PET-OMat-S (machine-learned potential) gives CoAl4As4Se [R3m] a lowest zone-centre optic mode frequency (negative when imaginary) of 44.03 cm-1.
r²SCAN+D3(BJ) gives VAl3O4Cl4 [Fmm2] a crystal density of 3.086 g/cc, an average distance from each atom to its closest neighbor of 2.017 Å, a unit cell dimension a of 6.368 Å, a b lattice parameter of 7.293 Å, a lattice constant c of 15.65 Å and a mean Al-site bond distance (CN = 4) of 1.915 Å.
vdW-DF-C09 gives AlLa [Pm-3m] (using the YAl cell parameters) (remark: without LO-TO splitting) a top zone-centre optical mode of 255 cm-1.
GGA-PBEsol gives MgAgAsS4 [I-4] a compression modulus of 35 GPa.